Computed values

| Crystal | System | Theory | Average length of the Al–Br bonds [Å] | Average length of the Al–As bonds [Å] | Minimum intermolecular Br–H distance [Å] | Minimum intermolecular Br–C distance [Å] | Closest approach of hydrogen atoms in different molecules [Å] | Minimum intermolecular Br–Al distance [Å] |
|---|---|---|---|---|---|---|---|---|
| solid Al(C3H9As)Br3 (C3H9As has SMILES C[As](C)C) | molecular solid in P21/m, primitive cell of 2 formula units, assumed to pack like the corresponding gallium compound | rev-vdW-DF2 | 2.310 | 2.503 | 2.80 | 3.80 | 2.72 | 4.32 |